DFT results

## CdMg3S3Te (P3m1), +2% biaxial strain in the (0001) plane, other dimensions held
PBEsol results
hole eff. mass (directional harmonic avg.): 0.468 m0
E_strained − E_unstrained: 6.833 meV/atom
average of the two in-plane principal stresses (tension taken as positive): 2.164 GPa

## Zn2HgCdTe4 (R3m)
vdW-DF-C09 results
hole eff. mass (directional harmonic avg.): 0.112 m0